{"formula": "Sr2Au4Sn3Ge", "sg": "P-4m2", "xc": "r²SCAN", "bare intraband plasma frequency ħω_p [eV]": 4.76, "minimum Drude plasma frequency over polarization directions [eV]": 3.67, "ħω of the lowest plasmon [eV]": 11.83, "−ε′/ε″ (633 nm)": 0.46, "solar absorptivity of the opaque material [%]": 36, "T_vis of a 10 nm film [%]": 34}
{"formula": "C17H19ClO", "sg": "P-1", "xc": "r2SCAN + spin-orbit coupling", "SOC-induced valence-band spin splitting [meV]": 0.00, "linear-in-k valence-band spin-splitting parameter [eV Å]": 0.00, "spin splitting ΔCB [meV]": 0.00, "spin-splitting coefficient αCB [eV Å]": 0.00}
{"formula": "AuZr3N", "sg": "Pm-3m", "xc": "r²SCAN", "Zr 4d partial density of states at the Fermi level per eV per Zr atom": 0.83, "Au 5d partial density of states at the Fermi level per eV per Au atom": 0.17, "N 2p partial density of states at the Fermi level per eV per N atom": 0.052}
{"formula": "AlW2B", "sg": "P63/mmc", "xc": "r²SCAN", "EFG Vzz (W) [×10²¹ V/m²]": 10.1, "asymmetry parameter η of the W EFG tensor": 0.00, "EFG Vzz (Al) [×10²¹ V/m²]": -3.58, "asymmetry parameter η of the Al EFG tensor": 0.00, "absolute value of the nuclear quadrupole coupling constant of aluminum [MHz]": 12.7, "highest Al NQR frequency [MHz]": 3.80}